When P3 V4 (Cmcm, #63) is calculated with DFT (r2SCAN), the stiffness coefficient c44 is 105 GPa, the stiffness coefficient c55 is 130 GPa and the stiffness coefficient c66 is 137 GPa.

We ran DFT (r2SCAN) on Ir1 Rh2 Y3 (P-3m1, #164) and found that its average Y Bader charge is 1.64 e, its average Rh Bader charge is -1.47 e and its average Ir Bader charge is -1.98 e.

We ran DFT (r2SCAN) on Ni2AgSi4 (R-3m) and found that its bare intraband plasma frequency ħω_p is 5.60 eV, its minimum unscreened plasma energy over polarizations is 3.29 eV, its lowest plasmon energy is 18.27 eV, its solar absorptivity of the opaque material is 45 %, its VLT (10 nm film) is 26 % and its hyperbolic window width is 0.00 eV.

We ran r²SCAN+rVV10 shifted to the HSE06 gap on NaBaPS4 (P21/m) and found that its n_∞ is 2.05, its optical dielectric constant is 4.21, its refractive index at 589 nm is 2.12, its Δn(λ → ∞) is 0.047, its birefringence at 589 nm is 0.054 and its V-number is 22.

We ran hybrid DFT (HSE06) on CaCoFeF6 (P42nm) and found that its calculated band gap is 3.67 eV.

When Ac1 Ag2 B1 Se4 (I222, #23) is calculated with DFT (r2SCAN), the hole effective mass along the b axis is 0.27 mₑ, the hole effective mass along the a axis is 0.39 mₑ and the hole effective mass along the c axis is 0.60 mₑ.

We ran DFT (r2SCAN) on Ni2 Sc2 Zn3 (C2/m, #12) and found that its avg. Bader vol. (Sc) is 11.4 Å³, its avg. Bader vol. (Ni) is 16.2 Å³ and its avg. Bader vol. (Zn) is 17.2 Å³.

When Ga15 In2 Zn2 (R-3m, #166) is calculated with DFT (r2SCAN), the resistivity–mean free path product along the worst axis is 12.9 ×10⁻¹⁶ Ω m².